First-principles data

- tetragonal Y2Pt3InSi4 (P-4m2): r2SCAN meta-GGA average volume of yttrium atoms by Bader partitioning 15.3 Å^3, average volume of platinum atoms by Bader partitioning 25.3 Å^3, average volume of indium atoms by Bader partitioning 17.7 Å^3, average volume of silicon atoms by Bader partitioning 13.8 Å^3
- trigonal Bi2Sn2Te2S3 (P-3m1): r²SCAN+rVV10 average volume of bismuth atoms by Bader partitioning 25.1 Å^3, average volume of tin atoms by Bader partitioning 22.4 Å^3, average volume of tellurium atoms by Bader partitioning 40.1 Å^3, average volume of sulfur atoms by Bader partitioning 26.9 Å^3
- triclinic C26H20N2O2S4 (P-1): r²SCAN+rVV10 average volume of carbon atoms by Bader partitioning 9.6 Å^3, average volume of hydrogen atoms by Bader partitioning 6.8 Å^3, average volume of oxygen atoms by Bader partitioning 18.8 Å^3, average volume of nitrogen atoms by Bader partitioning 10.5 Å^3, average volume of sulfur atoms by Bader partitioning 27.6 Å^3
- monoclinic IrPtSb4 (P2_1/c): r2SCAN meta-GGA average volume of iridium atoms by Bader partitioning 22.2 Å^3, average volume of platinum atoms by Bader partitioning 23.0 Å^3, average volume of antimony atoms by Bader partitioning 22.6 Å^3
- orthorhombic TiCu6Zn5 (Cmmm): r2SCAN meta-GGA average volume of titanium atoms by Bader partitioning 10.1 Å^3, average volume of copper atoms by Bader partitioning 13.3 Å^3, average volume of zinc atoms by Bader partitioning 12.5 Å^3
- Y4Sb2AsTe (P2/m): r²SCAN+rVV10 average volume of yttrium atoms by Bader partitioning 16.6 Å^3, average volume of antimony atoms by Bader partitioning 41.2 Å^3, average volume of arsenic atoms by Bader partitioning 36.2 Å^3, average volume of tellurium atoms by Bader partitioning 39.8 Å^3
- rhombohedral Ba6PdPt2Au (R3): r2SCAN meta-GGA average volume of barium atoms by Bader partitioning 36.7 Å^3, average volume of palladium atoms by Bader partitioning 44.8 Å^3, average volume of platinum atoms by Bader partitioning 45.7 Å^3, average volume of gold atoms by Bader partitioning 48.2 Å^3
- orthorhombic NiRu2Pt (Pmma): r2SCAN meta-GGA average volume of nickel atoms by Bader partitioning 10.4 Å^3, average volume of ruthenium atoms by Bader partitioning 13.1 Å^3, average volume of platinum atoms by Bader partitioning 16.6 Å^3
- orthorhombic Rb3PaTe4 (Cmmm): r²SCAN+rVV10 average volume of rubidium atoms by Bader partitioning 30.6 Å^3, average volume of protactinium atoms by Bader partitioning 23.0 Å^3, average volume of tellurium atoms by Bader partitioning 54.4 Å^3
- YFeCoSi2 (I-4m2): r2SCAN meta-GGA average volume of yttrium atoms by Bader partitioning 14.2 Å^3, average volume of iron atoms by Bader partitioning 13.8 Å^3, average volume of cobalt atoms by Bader partitioning 14.1 Å^3, average volume of silicon atoms by Bader partitioning 15.7 Å^3
- Pd4AuBi (C2/m): r2SCAN meta-GGA average volume of palladium atoms by Bader partitioning 16.2 Å^3, average volume of gold atoms by Bader partitioning 18.2 Å^3, average volume of bismuth atoms by Bader partitioning 18.5 Å^3
- tetragonal PuCuIn5 (P4/mmm): r2SCAN meta-GGA average volume of plutonium atoms by Bader partitioning 22.7 Å^3, average volume of copper atoms by Bader partitioning 16.5 Å^3, average volume of indium atoms by Bader partitioning 24.7 Å^3
- rhombohedral Na4Ac3ScS8 (R-3m): r²SCAN+rVV10 average volume of sodium atoms by Bader partitioning 9.8 Å^3, average volume of scandium atoms by Bader partitioning 11.1 Å^3, average volume of actinium atoms by Bader partitioning 24.2 Å^3, average volume of sulfur atoms by Bader partitioning 35.1 Å^3
- tetragonal Ti2CrIr2PdAl2 (P-4m2): r2SCAN meta-GGA average volume of titanium atoms by Bader partitioning 9.1 Å^3, average volume of chromium atoms by Bader partitioning 13.3 Å^3, average volume of iridium atoms by Bader partitioning 25.8 Å^3, average volume of palladium atoms by Bader partitioning 18.2 Å^3, average volume of aluminum atoms by Bader partitioning 6.1 Å^3
- triclinic CuC6H8O4·2H2O (P-1): r²SCAN+rVV10 average volume of copper atoms by Bader partitioning 10.3 Å^3, average volume of hydrogen atoms by Bader partitioning 4.5 Å^3, average volume of carbon atoms by Bader partitioning 7.0 Å^3, average volume of oxygen atoms by Bader partitioning 15.2 Å^3
- RhCu5Au4 (P4/mmm): r2SCAN meta-GGA average volume of rhodium atoms by Bader partitioning 15.6 Å^3, average volume of copper atoms by Bader partitioning 10.9 Å^3, average volume of gold atoms by Bader partitioning 17.9 Å^3